{"formula": "TaP", "sg": "P-6m2", "case": "Hf substituting for Ta, under -1.2% of biaxial strain in the (0001) plane, 1 in 18", "xc": "DFT (PBE)", "lattice constant a [Å]": 3.281, "lattice constant c [Å]": 3.379, "mean distance from the doped site to its 6 nearest neighbours [Å]": 2.570, "change in volume per atom [%]": 0.361}
{"formula": "hcp Ni", "sg": "P63/mmc", "xc": "DFT (PBEsol)", "lattice constant a [Å]": 2.445, "lattice constant c [Å]": 4.021, "density [g/cm³]": 9.365, "mean distance to the nearest neighbour [Å]": 2.445, "shortest distance between two atoms [Å]": 2.445, "experiment": "a = 2.5, c = 4.09 Å (α, hcp); Ni (α): density 8.9 g/cm³ (293 K)"}
{"formula": "petříčekite (CuSe2)", "case": "S dopant on a Se site (S(Se)), S doping level: 6.25%", "xc": "DFT (PBE)", "lattice constant a [Å]": 5.029, "lattice constant b [Å]": 6.228, "lattice constant c [Å]": 3.802, "mean distance from the doped site to its 4 nearest neighbours [Å]": 2.416, "change in volume per atom [%]": -0.900}
{"formula": "ZrTiSi2", "sg": "P21/m", "case": "Al substituting for Si (next to 2 Si, 3 Ti and 4 Zr), 25% Al", "xc": "DFT (r2SCAN)", "lattice constant a [Å]": 5.250, "lattice constant b [Å]": 3.717, "lattice constant c [Å]": 6.902, "mean distance from the doped site to its 9 nearest neighbours [Å]": 2.705, "change in volume per atom [%]": 3.316}
{"formula": "CNbV", "sg": "P21/m", "xc": "DFT (PBEsol)", "lattice constant a [Å]": 4.750, "lattice constant b [Å]": 2.993, "lattice constant c [Å]": 5.194, "density [g/cm³]": 7.012, "mean distance to the nearest neighbour [Å]": 2.075, "β of the conventional cell [°]": 91.58}
{"formula": "ordered TiW0.5Mo0.5S4", "sg": "P3m1", "case": "As dopant on a S site (As(S)) (site 5 of 8), 1 in every 24 substituted", "xc": "PBE+D3(BJ)", "lattice constant a [Å]": 3.230, "lattice constant c [Å]": 23.55, "mean distance from the doped site to its 3 nearest neighbours [Å]": 2.553, "change in volume per atom [%]": -0.225}
{"formula": "MgO4SiZn", "sg": "Imma", "xc": "DFT (PBE)", "lattice constant a [Å]": 5.758, "lattice constant b [Å]": 5.847, "lattice constant c [Å]": 8.195}
{"formula": "Ge3Ta5", "sg": "I4/mcm", "xc": "DFT (r2SCAN)", "lattice constant a [Å]": 6.630, "lattice constant c [Å]": 12.03, "experiment": "a = 6.6, c = 12.01 Å (α, tetragonal)"}
{"formula": "Mg3SSe2", "sg": "Imm2", "case": "In dopant on a Mg site (In(Mg)) (next to 1 S and 3 Se), 1 in every 15 substituted", "xc": "DFT (PBEsol)", "lattice constant a [Å]": 4.149, "lattice constant b [Å]": 12.50, "lattice constant c [Å]": 5.867, "mean distance from the doped site to its 4 nearest neighbours [Å]": 2.719, "change in volume per atom [%]": 1.897}
{"formula": "ordered CdS0.6Se0.4", "sg": "R3m", "case": "Sb dopant on a Se site (Sb(Se)) (site 1 of 2), Sb doping level: 25%", "xc": "DFT (r2SCAN)", "lattice constant a [Å]": 4.212, "lattice constant c [Å]": 53.01, "mean distance from the doped site to its 4 nearest neighbours [Å]": 2.826, "change in volume per atom [%]": 1.582}
{"formula": "C11b Si2W", "case": "Sn dopant on a Si site (Sn(Si)), 10% Sn-doped, under +2% (001) epitaxial strain", "xc": "DFT (PBEsol)", "lattice constant a [Å]": 3.266, "lattice constant c [Å]": 7.933, "mean distance from the doped site to its 10 nearest neighbours [Å]": 2.728, "change in volume per atom [%]": 2.092}
{"formula": "SrInAl2As", "sg": "P3m1", "case": "P substituting for As, 1 in 6", "xc": "DFT (PBEsol)", "lattice constant a [Å]": 4.372, "lattice constant c [Å]": 7.547, "mean distance from the doped site to its 4 nearest neighbours [Å]": 2.570, "change in volume per atom [%]": -0.792}